Computed values

Calculations on the (10-10) surface of TiNbFe4 (space group P-3m1) (12.1 Å thick film) with DFT-PBEsol (remark: doubtful) yield a surface energy σ of 3.06 J/m^2.
With PET-OMat-S (machine-learned potential), we obtain for the (001) surface of MoPt6Ni5 (space group Immm) (5.7 Å film) a surface energy σ of 2.07 J/m^2.
With DFT-PBEsol, we obtain for the (010) surface of Ba3Pd2Cu2 (space group C2/m) (10.9 Å film) a surface energy σ of 0.73 J/m^2.
Calculations on the (001) surface of RbHgBr3 (space group C2/m) (5.1 Å thick film) with DFT (LDA) (remark: doubtful: it includes the strain energy of another functional's geometry) yield a surface energy σ of 0.11 J/m^2.
With r2SCAN+rVV10, we obtain for the (100) surface of Rb2NiCl5 (space group I4mm) (7.0 Å thick film) a surface energy σ of 0.22 J/m^2.
With DFT (LDA), we obtain for the (11-20) surface of V2SiN2S2 (space group P-6m2) (6.0 Å film) (remark: doubtful: it includes the strain energy of another functional's geometry) a surface energy σ of 2.06 J/m^2.
Calculations on the (100) surface of LaPtBN (space group P4/nmm) (9.5 Å film) with PET-OMAD-S (machine-learned potential) yield a surface energy σ of 1.38 J/m^2.
Calculations on the (100) surface of SnTe3 (space group P4/nmm) (4.4 Å thick film) with DFT-PBEsol yield a surface energy σ of 0.34 J/m^2.
With PET-OMat-S (machine-learned potential), we obtain for the (100) surface of ZrIn2Al (space group I4/mmm) (6.2 Å film) a surface energy σ of 1.16 J/m^2.
Calculations on the (001) surface of Nb2VAu2 (space group I4/mmm) (22.8 Å thick film) with DFT (r2SCAN) yield a surface energy σ of 1.55 J/m^2.
With DFT (r2SCAN), we obtain for the (10-10) surface of Zr2V3Pt (space group P6_3/mmc) (8.8 Å thick film) a surface energy σ of 2.42 J/m^2.
Calculations on the (100) surface of PbSnSe2 (space group P4/nmm) (4.4 Å thick film) with HISS (remark: doubtful: it includes the strain energy of another functional's geometry) yield a surface energy σ of 0.13 J/m^2.
With DFT (r2SCAN), we obtain for the (10-10) surface of Mn3Cu4Ge2 (space group P-62m) (6.0 Å film) a surface energy σ of 1.28 J/m^2.
Calculations on the (010) surface of VO2 (space group P-1) (15.0 Å film) with DFT (r2SCAN) yield a surface energy σ of 0.58 J/m^2.
With PET-OMat-S (machine-learned potential), we obtain for the (010) surface of YS2 (space group C2/m) (6.4 Å thick film) a surface energy σ of 0.70 J/m^2.
With PET-MAD-S 1.6 (machine-learned potential), we obtain for the (11-20) surface of Mo3Ru5 (space group P-6m2) (6.8 Å thick film) a surface energy σ of 3.02 J/m^2.
Calculations on the (001) surface of Nb6Mn5Ru (space group Immm) (12.9 Å thick film) with HISS (remark: doubtful: it includes the strain energy of another functional's geometry) yield a surface energy σ of 3.61 J/m^2.
Calculations on the (100) surface of BaNi2SnSb (space group P4/nmm) (9.0 Å thick film) with DFT (r2SCAN) yield a surface energy σ of 0.79 J/m^2.
With vdW-DF2, we obtain for the (110) surface of Cu2HfSe2Te (space group C2/m) (11.5 Å thick film) (remark: doubtful: it includes the strain energy of another functional's geometry) a surface energy σ of 0.42 J/m^2.
With PET-OMat-S+D3(BJ) (machine-learned potential), we obtain for the (010) surface of SrCa5Se6 (space group C2/m) (12.6 Å thick film) a surface energy σ of 1.05 J/m^2.
With MACE-MPA-0 (machine-learned potential), we obtain for the (010) surface of TiNiGe (space group Pnma) (7.4 Å thick film) a surface energy σ of 2.05 J/m^2.
With hybrid DFT (HSE06), we obtain for the (110) surface of CaV3O8 (space group C2/m) (14.0 Å thick film) (remark: doubtful: it includes the strain energy of another functional's geometry) a surface energy σ of 1.01 J/m^2.
Calculations on the (100) surface of Sc2Ni2Si (space group Immm) (5.8 Å thick film) with r2SCAN+rVV10 yield a surface energy σ of 2.08 J/m^2.
With DFT (r2SCAN), we obtain for the (11-20) surface of SrAg2Zn (space group R3m) (4.5 Å thick film) a surface energy σ of 0.73 J/m^2.